Q: What does harmonic transition-state theory on optB88-vdW//rev-vdW-DF2 give for on-surface decomposition Ni(CH₃CH(CH₃)NCHCHNC(CH₃)CH₃)* → Ni* + CH₃CH(CH₃)NCHCHNC(CH₃)CH₃* over Ni/Si-terminated NiSi(111) (remark: the same calculation in rev-vdW-DF2 missed its lab check on barriers; the surface itself rearranges; the saddle has no imaginary mode on a rigid slab; the barrier may be far too high, as the path may not begin at the reactant's lowest pose)?
A: The log10 of the backward rate constant in s⁻¹ (300 °C, per site at unit coverages) is 5.0.